Computed values

Task: estimate the r2SCAN+rVV10 result for (1,3-cyclohexadiene)(methylcyclopentadienyl)iridium adsorbed on a full inhibitor layer of aniline (bound by aniline → C6H6N* + ½ H2; 5.4 per nm²), less one molecule per cell, on clean (111) surface of copper (A = 1.48 nm² per cell).
Answer: d_min(Ir_molecule–H_inhibitor) 2.92 Å, height of the precursor's Ir relative to the undisturbed layer's topmost non-H atom 3.2 Å and adsorbate net charge from Bader analysis 0.01 e